Computed values

Calculations on the aqueous equilibrium [Pb(H2O)6]²⁺ + C2H7NO ⇌ [Pb(C2H7NO)(H2O)4]²⁺ + 2 H2O (ligand, in any protonation state: ethanolamine) with ωB97M-V/SMD//B3LYP-D4 with no outer waters (remark: this method missed its lab check; the method's mean absolute error on like measurements is 8.1 log units) yield a log K for binding at 25 °C of 5.5 and a ΔrG⦵(25 °C) of -31.4 kJ/mol.
With LC-ωPBE-D3(BJ)/SMD//B3LYP-D4 with no outer waters, we obtain for the aqueous equilibrium [Cu(H2O)6]²⁺ + C2H6O7P2²⁻ ⇌ [Cu(C2H6O7P2)(H2O)3] + 3 H2O (ligand, in any protonation state: 1-hydroxyethane-1,1-diphosphonate) (remark: the same calculation in ωB97M-V/SMD missed its lab check; the method's mean absolute error on like measurements is 8.8 log units) a log K for binding at 25 °C of 19.8.
Calculations on the binding of the C5H7O2⁻ anion to [Hg(H2O)6]²⁺ yielding [Hg(C5H7O2)(H2O)]⁺ + 5 H2O in water (ligand, in any protonation state: acetylacetonate) with r²SCAN-D4/SMD//B3LYP-D4 with no outer waters (remark: the same calculation in ωB97M-V/SMD missed its lab check; the method's mean absolute error on like measurements is 8.8 log units) yield a log K for binding at 25 °C of 19.2.
With ωB97M-V/SMD//B3LYP-D4 with no outer waters, we obtain for the aqueous equilibrium [Bi(H2O)8]³⁺ + C2H4O7P2⁴⁻ ⇌ [Bi(C2H5O7P2)(OH)(H2O)4]⁻ + 3 H2O (ligand, in any protonation state: 1-hydroxyethane-1,1-diphosphonate) (remark: this method missed its lab check; the method's mean absolute error on like measurements is 8.1 log units) a log K for binding at 25 °C of 44.8 and a ΔrG⦵(25 °C) of -255.5 kJ/mol.
Calculations on the complexation reaction [Ru(C2H8N2)(H2O)4]³⁺ + C2H8N2 = [Ru(C2H8N2)2(H2O)2]³⁺ + 2 H2O in water (ligand, in any protonation state: ethylenediamine) with PBE0-D3(BJ)/SMD//B3LYP-D4 with no outer waters (remark: the same calculation in ωB97M-V/SMD missed its lab check; the method's mean absolute error on like measurements is 8.8 log units) yield a log K for binding at 25 °C of 25.1.
Calculations on the aqueous equilibrium [Co(H2O)6]³⁺ + C2H6O7P2²⁻ ⇌ [Co(C2H6O7P2)(H2O)4]⁺ + 2 H2O (ligand, in any protonation state: 1-hydroxyethane-1,1-diphosphonate) with r²SCAN-D4/SMD//B3LYP-D4 with 12 explicit outer waters (remark: the same calculation in ωB97M-V/SMD missed its lab check; the method's mean absolute error on like measurements is 1.9 log units) yield a log K for binding at 25 °C of 8.5.
Calculations on the binding of the HO2⁻ anion to [Ru(HO2)(H2O)5]²⁺ yielding [Ru(HO2)2(H2O)4]⁺ + H2O in water (ligand, in any protonation state: peroxide) with ωB97M-V/SMD//B3LYP-D4 with 12 explicit outer waters (remark: this method missed its lab check; the method's mean absolute error on like measurements is 1.8 log units) yield a log K for binding at 25 °C of 10.9 and a ΔrG⦵(25 °C) of -62.1 kJ/mol.
With PBE0-D3(BJ)/SMD//B3LYP-D4 with no outer waters, we obtain for [SnF(H2O)3]⁺(aq) + F⁻(aq) ⇌ [SnF2(H2O)](aq) + 2 H2O (remark: the same calculation in ωB97M-V/SMD missed its lab check; the method's mean absolute error on like measurements is 8.8 log units) a log K for binding at 25 °C of 19.9.
Calculations on the aqueous equilibrium [GeCl4] + Cl⁻ + H2O ⇌ [GeCl5(H2O)]⁻ with DLPNO-CCSD(T)/CBS//B3LYP-D4 plus ωB97M-V/SMD solvation with no outer waters (remark: the same calculation in ωB97M-V/SMD missed its lab check; the method's mean absolute error on like measurements is 9.5 log units) yield a log K for binding at 25 °C of -2.5.
Calculations on ligand substitution in water (C2H6O7P2²⁻ + [Ga(H2O)6]³⁺ ⇌ [Ga(C2H6O7P2)(H2O)4]⁺ + 2 H2O) (ligand, in any protonation state: 1-hydroxyethane-1,1-diphosphonate) with r²SCAN-D4/SMD//B3LYP-D4 with no outer waters (remark: the same calculation in ωB97M-V/SMD missed its lab check; the method's mean absolute error on like measurements is 8.8 log units) yield a log K for binding at 25 °C of 25.1.
With ωB97M-V/SMD//B3LYP-D4 with no outer waters, we obtain for the displacement of one H2O from [Ba(H2O)9]²⁺(aq) by HPO4²⁻(aq) to form [Ba(HPO4)(H2O)8](aq) (ligand, in any protonation state: phosphate) (remark: this method missed its lab check; the method's mean absolute error on like measurements is 8.1 log units) a log K for binding at 25 °C of 6.1 and a ΔrG⦵(25 °C) of -34.9 kJ/mol.
Calculations on ligand substitution in water (C3H5NO2S²⁻ + [Fe(H2O)6]³⁺ ⇌ [Fe(C3H5NO2S)(H2O)3]⁺ + 3 H2O) (ligand, in any protonation state: L-cysteinate) with r²SCAN-D4/SMD//B3LYP-D4 with 12 explicit outer waters (remark: the same calculation in ωB97M-V/SMD missed its lab check; the method's mean absolute error on like measurements is 1.9 log units; a ligand is largely a radical, so the oxidation state is only formal) yield a log K for binding at 25 °C of 18.8.
Calculations on the aqueous complexation reaction [Zn(H2O)6]2+ + C2H3N = [Zn(C2H3N)(H2O)5]2+ + H2O (ligand, in any protonation state: acetonitrile) with ωB97M-V/C-PCM//B3LYP-D4 with no outer waters (remark: the same calculation in ωB97M-V/SMD missed its lab check) yield a log K for binding at 25 °C of -1.2.
With r²SCAN-D4/SMD//B3LYP-D4 with no outer waters, we obtain for the complexation reaction [Ga(H2O)6]³⁺ + C3H10N2 = [Ga(C3H10N2)(H2O)4]³⁺ + 2 H2O in water (ligand, in any protonation state: 1,3-diaminopropane) (remark: the same calculation in ωB97M-V/SMD missed its lab check; the method's mean absolute error on like measurements is 8.8 log units) a log K for binding at 25 °C of 17.6.
Calculations on the binding of the NO3⁻ anion to [Pb(H2O)6]²⁺ yielding [Pb(NO3)(H2O)4]⁺ + 2 H2O in water (ligand, in any protonation state: nitrate) with PBE0-D3(BJ)/SMD//B3LYP-D4 with no outer waters (remark: the same calculation in ωB97M-V/SMD missed its lab check; the method's mean absolute error on like measurements is 8.8 log units) yield a log K for binding at 25 °C of 1.3.
Calculations on the aqueous complexation reaction [Ni(H2O)6]2+ + CH5N = [Ni(CH5N)(H2O)5]2+ + H2O (ligand, in any protonation state: methylamine) with ωB97M-V/SMD//B3LYP-D4 with 12 explicit outer waters (remark: this method missed its lab check; the method's mean absolute error on like measurements is 1.8 log units) yield a log K for binding at 25 °C of 5.0 and a ΔrG⦵(25 °C) of -28.8 kJ/mol.